Calculated properties

Compound & Symmetry & System & Theory & Remark & Result \\
\hline
NH$_3$ adsorbed at the Al-terminated γ-TiAl(110) surface & - & - & RPBE//rev-vdW-DF2 & the same calculation in rev-vdW-DF2 missed its lab check on binding energies & adsorption free energy in the harmonic approximation at 200 °C and 10 Pa 0.52 eV; adsorption free energy in the harmonic approximation at 300 °C and 10 Pa 0.73 eV; adsorption free energy in the harmonic approximation at 400 °C and 10 Pa 0.94 eV \\
amorphous In-Ga-Zn-O (In:Ga:Zn = 1:3:6) & - & Ga atom (bonded to 4 O at 1.83 to 1.88 Å), defect-free, quenched sample 1 & r2SCAN with semicore states & such values missed their lab check; a learned potential made the glass & gallium-71 quadrupolar coupling C_Q 20.7 MHz \\
first transition state in the aqueous cleavage of the B-N bond of B(OH)2-NHB(NH2)2 (a cluster model of boron nitride) by water & - & 3 further explicit waters, in pure water, associative path; at this point: B-O forms & ωB97M-V/SMD//B3LYP-D4 & - & bond order (Wiberg) of the B–N linkage to the departing fragment 0.92; intrinsic atomic orbital (IAO) charge on the B center 0.85 e; IAO charge q(N) of the leaving atom -0.86 e; forming-bond B–O Wiberg index 0.35 \\
amorphous Al$_2$O$_3$ surface bearing 7.2 OH groups per nm² & - & reaction W(CO)6 → W(CO)5* + CO, 1.11 nm² cell, gas at 10 Pa & transition-state theory on ωB97M-V//r2SCAN+rVV10 & r2SCAN+rVV10 missed its lab check on sticking probabilities; includes a surface proton's move; one patch of a glass that a learned potential made; other bonds change too; the slab has a lower form & log10 of the net turnover frequency in s⁻¹ at 150 °C, neglecting competing reactions -8.4; log10 of the net turnover frequency in s⁻¹ at 250 °C, neglecting competing reactions -6.9; log10 of the net turnover frequency in s⁻¹ at 350 °C, neglecting competing reactions -5.9; log10 of the net turnover frequency in s⁻¹ at 450 °C, neglecting competing reactions -5.1 \\
Si(100)-(2×1), with one H on each dimer atom & - & etch step (*O)(*Si)(*SiH)SiH + HCl(g) → (*O)(*Si)SiHCl + *SiH2 (HCl breaking the Si-Si dimer bond; O inserted in one of its back bonds), 1.18 nm² cell & r2SCAN+rVV10 & - & new silicon–chlorine bond length in the product 2.06 Å; new silicon–hydrogen bond length in the product 1.48 Å \\
gaseous Fe(NO)2⁺ & - & doublet, cation of: dinitrosyliron & PBE0-D3(BJ)//ωB97X-D3(BJ) & the quartet is spin-contaminated, so the true gap may differ much & quartet-state electronic energy with respect to the doublet state 0.67 eV \\
TiCl$_4$/monolayer MoS$_2$, freestanding & - & coverage 0.72 per nm², intact & RPA@PBEsol//r2SCAN+rVV10 & not checked against measurements & E$_{ad}$ (negative values indicate attraction to the surface) -0.39 eV \\
PdSi & Pnma & interstitial Pd (Pd$_{\mathrm{i}}$) & RPBE + transition-state theory with r2SCAN vibrations & the same calculation in r2SCAN missed its lab check on diffusion in compounds & log10(D$_{defect}$,b / cm² s⁻¹) at 300 °C -12.6 \\
second transition state in the aqueous cleavage of the Si-N bond of Si(NHSiH3)(OH)2-NHSiH3 (a cluster model of silicon nitride) by acid hydrolysis with H3O⁺ & - & 3 further explicit waters, etchant at 1 mol/L, associative path; at this point: H transfer & ωB97M-V/SMD//B3LYP-D4 & - & bond order (Wiberg) of the Si–N linkage to the departing fragment 0.77; intrinsic atomic orbital (IAO) charge on the Si center 1.81 e; IAO charge q(N) of the leaving atom -1.19 e \\
*BH$_3$ → *BH$_2$ + *H on Mo(110) predosed with chlorine to 8.9 atoms nm⁻² & - & 1.12 nm² cell & optB88-vdW//rev-vdW-DF2 & the same calculation in rev-vdW-DF2 missed its lab check on clean surfaces' barriers; any barrier to entering the layer is left out & transition-state energy relative to the gas-phase reactant -0.61 eV \\
AlN & P6$_3$mc & Fe replacing Al at an edge-type threading dislocation with an a-type Burgers vector, Burgers vector 1/3⟨11-20⟩, line along [0001], glide plane (1-100), core structure: 4 ring, one defect per 10.0 Å of line & HSE06 on r2SCAN geometries & not checked against measurements & thermodynamically stable defect charge state at the core, midgap Fermi level -1 e; ground-state charge of the defect in bulk material away from the dislocation, E$_F$ at the middle of the band gap 0.00 e; +1/0 charge-state transition energy at the dislocation core, referenced to the bulk valence band edge 0.97 eV; 0/-1 charge-state transition energy at the dislocation core, referenced to the bulk valence band edge 2.41 eV; (+1/0) transition level above the bulk valence band maximum for the defect in bulk material 0.39 eV; (0/-1) transition level above the bulk valence band maximum for the defect in bulk material 3.36 eV \\
m-ZrO$_2$(-111) hydroxylated with 4.5 bridging OH nm⁻² & - & bis(tert-butylimido)bis(dimethylamido)molybdenum adsorbed, 1.33 nm² cell & transition-state theory on r2SCAN+rVV10 & not checked against measurements; includes a rearrangement of the surface & Arrhenius E$_{des}$ for intact molecular desorption at 250 °C 2.09 eV; log10 of the desorption prefactor of the molecularly adsorbed species in s⁻¹ at 250 °C 24.5; 150 °C rate constant for desorption as the intact molecule, as log10(k/s⁻¹) -0.4; 250 °C rate constant for desorption as the intact molecule, as log10(k/s⁻¹) 4.4; 350 °C rate constant for desorption as the intact molecule, as log10(k/s⁻¹) 7.6; 450 °C rate constant for desorption as the intact molecule, as log10(k/s⁻¹) 9.9 \\
HEtCp molecule adsorbed on the (111) surface of nickel & - & EtCpH: 1-ethylcyclopentadiene & optB88-vdW//rev-vdW-DF2 & the same calculation in rev-vdW-DF2 missed its lab check on binding energies & adsorption free energy in the harmonic approximation at 200 °C and 10 Pa -0.37 eV; adsorption free energy in the harmonic approximation at 300 °C and 10 Pa -0.08 eV; adsorption free energy in the harmonic approximation at 400 °C and 10 Pa 0.20 eV \\
reaction TaBr* → Ta* + Br* on N-terminated ε-TaN(10-11) & - & - & harmonic transition-state theory on rev-vdW-DF2 & this method missed its lab check on barriers & log10 k$_f$(200 °C) in s⁻¹ 6.6; log10 k$_f$(300 °C) in s⁻¹ 7.6; log10 k$_f$(400 °C) in s⁻¹ 8.3; log10 of the backward rate constant in site⁻¹ s⁻¹ at 300 °C and unit coverages 11.1 \\
surface step TiI(ads) → Ti(ads) + I(ads) on C54-phase TiSi$_2$(111) with Si termination & - & - & rev-vdW-DF2 & this method puts whole depositions too far uphill & ΔE$_{rxn}$ (species adsorbed separately) 0.85 eV \\
amorphous In-Zn oxide (In:Zn = 1:1) & - & O atom (bonded to 4 In; 3.93 Å from the defect) at an O vacancy holding one H (charge -1; as H on metal; the missing O was bonded to 3 In and 1 Zn; nearest metals In at 1.7 Å, In at 2.3 Å, In at 2.5 Å, In at 2.5 Å and Zn at 3.5 Å) & LAK on r2SCAN geometries & such values missed their lab check; a learned potential made the glass; it may ionize in a larger cell; metals trap two of the electrons, and in HSE06 such forms are almost never as stable as charge +1 & ¹⁷O NMR quadrupolar coupling parameter C_Q -1.28 MHz \\
first transition state in the aqueous cleavage of the Si-O bond of Si(OH)3-OSiH3 (a cluster model of SiO2) by acetic acid & - & 3 further explicit waters, etchant at 1 mol/L, associative path; at this point: Si-O forms & ωB97M-V/SMD//B3LYP-D4 & - & bond order (Wiberg) of the Si–O linkage to the departing fragment 0.60; intrinsic atomic orbital (IAO) charge on the Si center 1.88 e; IAO charge q(O) of the leaving atom -1.00 e; forming-bond Si–O Wiberg index 0.24 \\
gas-phase reaction PCl2(OiPr) → PCl2 + OiPr & - & - & PBE0-D3(BJ) & not checked against measurements & bond dissociation enthalpy at 298 K 353.0 kJ/mol; reaction entropy at a temperature of 298 K and a pressure of 1 bar 192 J/(mol K) \\
single Mo adatom on Cu(100) with Zr in a quarter of its top layer & - & - & r2SCAN+rVV10 & the adatom is metastable, as it's lower once it enters or rearranges the surface; functionals disagree on its spin; the added element's arrangement is assumed & adatom–surface-atom exchange energy -1.577 eV \\
amorphous GaF$_3$ (a-GaF$_3$) & - & reaction GaCl2* + F* + SiCl4(g) → GaCl3* + SiFCl3(g) at a top Ga atom (originally bonded to 5 F), 1.39 nm² cell & HSE06-D3(BJ)//r2SCAN+rVV10 & not checked against measurements; a state may be metastable; one site of one small amorphous model & ΔE$_{rxn}$ for the ligand-uptake step -0.43 eV \\
acac* → CH$_3$C(O)CHC(CH$_2$)O* + H* step on the Ni/Si-terminated (111) facet of NiSi & - & acac: acetylacetonate & r2SCAN+rVV10//rev-vdW-DF2 & the same calculation in rev-vdW-DF2 missed its lab check & forward activation barrier from the adsorbed reactant 0.81 eV \\
C & Fd-3m & substitutional Zr (ZrC) & G₀W₀@r2SCAN + r2SCAN relaxation energies & less sure for a partly filled d or f shell; the host's gap may be too narrow; not converged with the cell's size; not checked against measurements & charge-state transition level (1+/0) referenced to the VBM 0.79 eV; charge-state transition level (0/1−) referenced to the VBM 5.13 eV \\
bare NiAl(110) & - & Zn atom (in CH3Zn; bonded to C, and to 2 Ni and Al of the surface) of reacted ZnMe2 (split into CH3Zn (on Al and Ni) and CH3 (on Al and Ni)), coverage 1.08 per nm² & r2SCAN+rVV10 & other products may be lower & interatomic distance between bonded Zn and C atoms 1.94 Å; bond length between adsorbate Zn and surface Ni 2.47 Å; bond length between adsorbate Zn and surface Al 2.74 Å; vertical offset Δz from the highest non-H atom of the pre-adsorption surface 1.9 Å \\
a-In-Zn-O (cation ratio In:Zn = 1:3) & - & Zn atom (bonded to 4 O; 3.92 Å from the defect) at an O vacancy (charge +2; the missing O was bonded to 4 Zn; nearest metals Zn at 2.4 Å, Zn at 2.5 Å, Zn at 2.5 Å, Zn at 2.6 Å and Zn at 2.8 Å) & HSE06 on r2SCAN geometries & such values missed their lab check; a learned potential made the glass & ⁶⁷Zn NQCC (C_Q) -17.8 MHz \\
bare tungsten(110) & - & reaction C6H6 → C6H5* + H* (by C-H scission), 1.13 nm² cell, gas at 10 Pa & transition-state theory on rev-vdW-DF2//r2SCAN+rVV10 & this method missed its lab check on sticking probabilities & Arrhenius activation energy for reaction from the adsorbed state (250 °C) 0.72 eV; log10 of the rate constant from the adsorbed state in s⁻¹ at 250 °C 6.6; decadic logarithm of the reverse reaction rate constant, k in s⁻¹, at 250 °C 4.7; log10 of the reaction probability per impingement at T = 250 °C 0.0 \\
exchange reaction GaF3(g) + AlCl3(g) → GaClF2(g) + AlCl2F(g) & - & - & collision theory for hard spheres 5 Å across & not checked against measurements; no saddle was found, and the real rate may be far lower; the pair may be trapped as a complex & upper bound on log10 k$_{HPL}$ at 100 °C (k in cm³/molecule/s) -9.6; upper bound on log10 k$_{HPL}$ at 200 °C (k in cm³/molecule/s) -9.5; upper bound on log10 k$_{HPL}$ at 300 °C (k in cm³/molecule/s) -9.5; upper bound on log10 k$_{HPL}$ at 400 °C (k in cm³/molecule/s) -9.4 \\
solid Ga2(C2H7N2)2H4 (C2H7N2 has SMILES CN(C)[NH-]) & - & molecular crystal, space group Cc, 2 formula units per primitive cell & rev-vdW-DF2 & this method missed its lab check on differences between like compounds; melting and decomposition are ignored; this method overstates metal-organics' vapor pressures, on average over tenfold; this functional's sublimation energies depend on the pseudopotentials & log₁₀(P$_{sat}$/Pa) at 25 °C -0.1; log₁₀(P$_{sat}$/Pa) at 75 °C 2.2; log₁₀(P$_{sat}$/Pa) at 125 °C 3.9; sublimation temperature at 1 Torr vapor pressure 346 K \\
gas-phase reaction Zr(vinyl)Cl3 → ZrHCl3 + C2H2 & - & - & ωB97M-V//PBE0-D3(BJ) & not checked against measurements & molar enthalpy of reaction, Δ_rH_m, at 298 K 195.8 kJ/mol; reaction Gibbs energy, Δ$_r$G, at T = 298 K and p = 1 bar 156 kJ/mol; reaction Gibbs energy, Δ$_r$G, at T = 500 K and p = 1 bar 127 kJ/mol; reaction Gibbs energy, Δ$_r$G, at T = 700 K and p = 1 bar 98 kJ/mol \\
TiN & Fm-3m & W migration by the vacancy mechanism, on Ti's site, paired with a vacancy of Ti & r²SCAN & - & Bader charge on W at the saddle point 1.86 e; magnetic moment of W at the transition state 0.0 μ_B; relaxation volume at the saddle point 5.3 Å^3; minimum W-N distance at the transition state 1.89 Å \\
In-N bond oxidation in an aqueous medium with H$_2$O$_2$ as the oxidizing agent (InN represented by an InCl$_2$(H$_2$O)-NH$_2$ cluster) & - & 3 further explicit waters, etchant at 1 mol/L, multistep oxidation & PBE0-D3(BJ)/SMD//B3LYP-D4 & this method missed its lab check; includes the metal's uptake of water; the metal may hold too few waters & complexation free energy at 25 °C (reactant complex minus separated reactants) 5.0 kJ/mol; ΔG(INT) relative to isolated reactants (bond unbroken, new metal-bound group other than H₂O, T = 25 °C) -1.0 kJ/mol; Gibbs energy of the second transition state relative to the separated reactants (In-O forms, N-O forms, In-N breaks and O-O breaks, 25 °C) 132.8 kJ/mol; Gibbs energy ΔG of the post-reactive complex relative to the reactants at infinite separation (25 °C) -80.1 kJ/mol \\
amorphous Si$_3$N$_4$ film surface with NH$_2$ and NH site densities of 4.3 and 4.3 nm⁻², respectively & - & reaction [C11H19O2]* + HfCl4 → Cl* + [C11H19O2]HfCl3 at a full inhibitor layer of 2,2,6,6-tetramethyl-3,5-heptanedione (enol) (bound by Hthd + NH2* → C11H19O2* + NH3; 1.7 per nm²), 1.16 nm² cell & optB88-vdW//r2SCAN+rVV10 & not checked against measurements; from a constrained structure, not a true saddle; its edge-sharing tetrahedra may be unusually reactive; one patch of a glass that a learned potential made; the slab has a lower form & transition-state energy relative to the separated reactants 2.76 eV; activation barrier relative to the adsorbed state 3.32 eV \\
vapor-phase reaction of Ir(acac)(CO)$_2$ with Si$_2$H$_6$ to form the oxidative-addition product Ir(SiH$_3$)$_2$(acac)(CO)$_2$ & - & acac: acetylacetonate & PBE0-D3(BJ)//ωB97X-D3(BJ) & the same calculation in ωB97M-V missed its lab check on activation energies & singlet TS enthalpy relative to isolated reactants (T = 298 K) 69.2 kJ/mol \\